Simulation summary

pristine (10-10) surface of wurtzite ZnO, ordered monolayer of the phosphonic acid C12H24F3O3P (R-PO(OH)2 → RPO3H* + H*, R = 12,12,12-trifluorododecyl, H* on a surface anion)
functional: BEEF-vdW on rev-vdW-DF2 geometries
remark: this kind of calculation missed its lab check; at one density or more, protons moved, so the layer isn't quite the equation's product
packing density with the lowest energy per molecule among 2.39, 2.98 and 3.98: 2.39 molecules/nm²

adsorbate-free α-Al2O3(1-102), ordered monolayer of the sulfonic acid C6H6O3S (R-SO3H → RSO3* + H*, R = phenyl, H* on a surface anion)
functional: BEEF-vdW on rev-vdW-DF2 geometries
remark: this kind of calculation missed its lab check
surface coverage giving the lowest energy per molecule, out of 2.74 and 4.11: 2.74 molecules/nm²

bare Al(111), ordered monolayer of the alcohol C8H18O (R-OH → RO* + ½ H2, R = octyl)
functional: r2SCAN+rVV10 on rev-vdW-DF2 geometries
remark: this kind of calculation missed its lab check
packing density with the lowest energy per molecule among 3.63, 4.15 and 4.84: 3.63 molecules/nm²

(0001) face of α-quartz (SiO2) carrying 9.7 geminal silanol groups per square nanometre, ordered monolayer of the aminosilane C10H16F9NSi (O-H* + R-SiMe2(NMe2) → O-SiMe2R* + HNMe2, R = 1H,1H,2H,2H-perfluorohexyl)
functional: BEEF-vdW on rev-vdW-DF2 geometries
remark: this kind of calculation missed its lab check
packing density with the lowest energy per molecule among 1.95, 2.44 and 3.25: 1.95 molecules/nm²

pristine NiAl(110), ordered monolayer of the phosphonic acid C10H6F17O3P (R-PO(OH)2 → RPO3* + H2, R = 1H,1H,2H,2H-perfluorodecyl)
functional: BEEF-vdW on rev-vdW-DF2 geometries
remark: this kind of calculation missed its lab check
packing density with the lowest energy per molecule among 2.47, 2.89 and 3.46: 3.46 molecules/nm²

bare (0001)-oriented ruthenium surface, ordered monolayer of the sulfonic acid C6H6O3S (R-SO3H → RSO3* + ½ H2, R = phenyl)
functional: rev-vdW-DF2
remark: this kind of calculation missed its lab check
packing density with the lowest energy per molecule among 3.17, 3.97 and 4.54: 4.54 molecules/nm²

pristine AlN(10-10), ordered monolayer of the alcohol C18H38O (R-OH → RO* + H*, R = octadecyl, H* on a surface anion)
functional: BEEF-vdW on rev-vdW-DF2 geometries
remark: this kind of calculation missed its lab check
packing density with the lowest energy per molecule among 2.59, 3.24 and 4.32: 3.24 molecules/nm²

bare Rh(111), ordered monolayer of the sulfonic acid C6H6O3S (R-SO3H → RSO3* + ½ H2, R = phenyl)
functional: r2SCAN+rVV10 on rev-vdW-DF2 geometries
remark: this kind of calculation missed its lab check
packing density with the lowest energy per molecule among 3.22, 4.02 and 4.6: 4.02 molecules/nm²

bare (100)-oriented copper surface, ordered monolayer of the carboxylic acid C7HF5O2 (R-COOH → RCOO* + ½ H2, R = pentafluorophenyl)
functional: rev-vdW-DF2
remark: this kind of calculation missed its lab check
packing density with the lowest energy per molecule among 2.63, 3.16 and 3.94: 3.94 molecules/nm²

bare Ni(111), ordered monolayer of the thiol C12H10S (R-SH → RS* + ½ H2, R = biphenyl-4-yl)
functional: BEEF-vdW on rev-vdW-DF2 geometries
remark: this kind of calculation missed its lab check
packing density with the lowest energy per molecule among 3.21, 3.85 and 4.81: 3.21 molecules/nm²

bare (111)-oriented silver surface, ordered monolayer of the alcohol C4H10O (R-OH → RO* + ½ H2, R = butyl)
functional: optB88-vdW on rev-vdW-DF2 geometries
remark: this kind of calculation missed its lab check
packing density with the lowest energy per molecule among 3.97, 4.63 and 5.56: 4.63 molecules/nm²

pristine MgO(100), ordered monolayer of the phosphonic acid C10H6F17O3P (R-PO(OH)2 → RPO3H* + H*, R = 1H,1H,2H,2H-perfluorodecyl, H* on a surface anion)
functional: rev-vdW-DF2
remark: this kind of calculation missed its lab check; at one density or more, protons moved, so the layer isn't quite the equation's product; at one density or more, the molecules pull a cation off the surface, and may etch it
packing density with the lowest energy per molecule among 2.84, 3.25 and 3.79: 3.79 molecules/nm²

bare Ta(110), ordered monolayer of the phosphonic acid C12H27O3P (R-PO(OH)2 → RPO3H* + ½ H2, R = dodecyl)
functional: optB88-vdW on rev-vdW-DF2 geometries
remark: this kind of calculation missed its lab check
packing density with the lowest energy per molecule among 3.72, 4.35 and 5.21: 3.72 molecules/nm²

bare (0001)-oriented rhenium surface, ordered monolayer of the carboxylic acid C5H10O2 (R-COOH → RCOO* + ½ H2, R = butyl)
functional: rev-vdW-DF2
remark: this kind of calculation missed its lab check
packing density with the lowest energy per molecule among 3.81, 4.36 and 5.08: 4.36 molecules/nm²

4H-SiC(0001), with one OH on each top Si atom, ordered monolayer of the silanetriol C7H10O3Si (O-H* + R-Si(OH)3 → O-Si(OH)2R* + H2O, R = benzyl)
functional: r2SCAN+rVV10 on rev-vdW-DF2 geometries
remark: this kind of calculation missed its lab check; on the hexagonally stacked one of this polytype's two terraces; the silanes aren't cross-linked
packing density with the lowest energy per molecule among 3.49, 4.07 and 4.88: 3.49 molecules/nm²

clean hexagonal La2O3(0001) slab, ordered monolayer of the phosphonic acid C10H6F17O3P (R-PO(OH)2 → RPO3H* + H*, R = 1H,1H,2H,2H-perfluorodecyl, H* on a surface anion)
functional: BEEF-vdW on rev-vdW-DF2 geometries
remark: this kind of calculation missed its lab check; at one density or more, protons moved, so the layer isn't quite the equation's product; at one density or more, includes a rearrangement of the surface
packing density with the lowest energy per molecule among 2.49, 2.99 and 3.74: 2.49 molecules/nm²